Simulation summary

According to optB88-vdW//rev-vdW-DF2, surface fragment Al(Me-amd)(CH₃)₂ on the Al/Ir-terminated (110) face of IrAl (Me-amd: N,N'-dimethylacetamidinate) (remark: the same calculation in rev-vdW-DF2 missed its lab check on binding energies) has an adsorption Gibbs free energy ΔG_ads(T, p) at T = 200 °C and p = 10 Pa, harmonic approximation of -0.25 eV, an adsorption Gibbs free energy ΔG_ads(T, p) at T = 300 °C and p = 10 Pa, harmonic approximation of 0.10 eV and an adsorption Gibbs free energy ΔG_ads(T, p) at T = 400 °C and p = 10 Pa, harmonic approximation of 0.44 eV.

At the HSE06 on r2SCAN geometries level, an O atom (bonded to 2 In and 2 Zn; 2.34 Å from the defect) at interstitial H (charge -1; as H on metal; nearest metals Zn at 1.8 Å, In at 2.0 Å, In at 2.4 Å, Ga at 2.7 Å and Ga at 2.7 Å) in a-InGaZnO₄ (cooling rate 3 K/ps) (remark: such values missed their lab check; a learned potential made the glass; usually not the lowest form at this charge) shows an oxygen-17 quadrupolar coupling C_Q of 2.61 MHz.

According to B2GP-PLYP-D3(BJ)//ωB97X-D3(BJ), the gas-phase dissociative ionization e⁻ + Mo(CO)2(PMe3) → Mo(CO)(PMe3) + CO⁺ + 2 e⁻ (remark: not checked against measurements; spin-contaminated) has a thermochemical threshold E_th(0 K) of 16.96 eV.

At the DFT (PBEsol) level, a substitutional Ni impurity in face-centered cubic Ag (remark: this method missed its lab check) shows a diagonal component of the isotropic elastic dipole tensor, P_11 = P_22 = P_33 (positive for lattice expansion) of -4.7 eV.

According to HSE06 hybrid DFT, an N dangling bond (backed by two Ga and one Al) near the interface of Si₃N₄ on the polar faces of Al₀.₂₅Ga₀.₇₅N (in the Al₀.₂₅Ga₀.₇₅N, 1.1 Å away from interface 2 with Si₃N₄, nitrogen face (000-1)) (remark: one site in one model; shallow levels aren't counted) has a thermodynamically stable charge state for E_F at the Al₀.₂₅Ga₀.₇₅N valence band maximum of 0.00 e and a q(E_F = E_CBM), Al₀.₂₅Ga₀.₇₅N of -1 e.

At the transition-state theory on optB88-vdW//r2SCAN+rVV10 (no better than guessing on published processes) level, the initial uptake of bis(tert-butylimido)bis(dimethylamido)molybdenum after the inhibitor acetylacetone (enol) (100 Pa; a full layer wherever it stays) on bare W(110) surface versus an amorphous Si₃N₄ surface with 4.3 NH₂ per nm² and 4.3 NH per nm² (10 Pa precursor partial pressure) (remark: r2SCAN+rVV10 missed its lab check on sticking probabilities; first steps on ideal surfaces, not a film's selectivity; one patch of a glass that a learned potential made; the limits are for a further step that takes 1 s or no time; the slab has a lower form; this approach missed its lab check on selectivity; uptake on W(110) is rough) shows a log10 uptake-rate ratio, W(110) over Si₃N₄, at 150 °C (lower bound) of 19.5, a log10 uptake-rate ratio, W(110) over Si₃N₄, at 250 °C (lower bound) of 13.6, a log10 uptake-rate ratio, W(110) over Si₃N₄, at 350 °C (lower bound) of 11.0, an upper estimate of log10 of the uptake rate on W(110) relative to Si₃N₄ at 150 °C of 41.5, an upper estimate of log10 of the uptake rate on W(110) relative to Si₃N₄ at 250 °C of 33.3 and an upper estimate of log10 of the uptake rate on W(110) relative to Si₃N₄ at 350 °C of 27.8.

According to PBE0-D3(BJ), the gas-phase reaction GaH2I → GaH + HI (remark: not checked against measurements; the saddle lies below the separated products) has a one-step activation enthalpy at 298 K of 182.1 kJ/mol and a one-step activation entropy at 298 K and 1 bar of 10 J/(mol K).

According to CCSD(T)//ωB97X-D3(BJ), gaseous Hf(OMe) (name: methoxohafnium) (remark: not checked against measurements) has a vertical ionization potential of 6.29 eV.

According to B3LYP-D4/C-PCM, the cleavage of the Si-N bond in Si(NHSiH₃)₃-NH₂ (a Si3N4 model cluster) by aqueous F⁻ (3 additional explicit water molecules, 1 M etchant, associative mechanism) (remark: this method missed its lab check; ωB97M-V's Si-N barriers are far below those from measured etch rates) has a Gibbs energy change at 25 °C on going from the structure at the foot of the ωB97M-V barrier to the one at its top of 73.0 kJ/mol.

At the r2SCAN meta-GGA level, Sc substituting for Al at the coincidence interface of Al3Sc(111) with O-terminated α-quartz SiO2(0001) (one antisite atom per 0.87 nm², matched at 3:4 surface cells, rotated by 30°, SiO2 strained by 1.7% and 1.7%) (remark: this method missed its lab check; an idealized interface, with no sites tried inside the SiO2; the partner has distorted; a lower structure may exist; the conductor would break within itself first; the fracture surfaces are metastable; the bare oxygen-rich face may have a lower form) shows a Rice–Wang ΔW_sep per antisite atom, antisite on the Al₃Sc fracture surface (negative = embrittling) of 1.07 eV and a change in W_sep per unit area, antisite on the Al₃Sc side after fracture of 0.20 J/m^2.

At the RPBE//rev-vdW-DF2 level, splitting of AlH₂(CH₂CHCH₂)* into AlH₂* + CH₂CHCH₂* on the mixed aluminum/rhodium-terminated RhAl(110) surface (remark: this method puts whole depositions too far uphill) shows an energy of reaction with all species adsorbed separately of 0.18 eV.

At the RPBE level, interstitial C atom at the asymmetric Σ75 interface joining (3 -4 0) and (2 -11 10) faces of fcc Rh grains, 52.2° misorientation (MLIP stability rank 45/141 (rank 1 most stable), solute coverage 0.92 atoms/nm²) (remark: not checked against measurements) shows a segregation energy vs. lowest-energy bulk site in Rh (E_seg < 0: bound) of -0.16 eV.